First-principles data

| Crystal | Case | Method | Remark | Result |
|---|---|---|---|---|
| substitutional P atom in the top layer of Mo(100) | - | rev-vdW-DF2 | metastable, as the impurity lies lower away from the site | height of P above the clean surface's top atoms -0.27 Å; displacement of P from the lattice site 0.33 Å; distance from P to the nearest Mo 2.53 Å; Bader charge of P -0.87 e; largest displacement of a host atom 0.27 Å |
| substitutional P at a site 1.9 Å below the Pd(100) surface | relaxed P position: off-site | rev-vdW-DF2 | - | height of P above the clean surface's top atoms -0.87 Å; displacement of P from the lattice site 1.16 Å; distance from P to the nearest Pd 2.23 Å; Bader charge of P 0.39 e; largest displacement of a host atom 0.55 Å |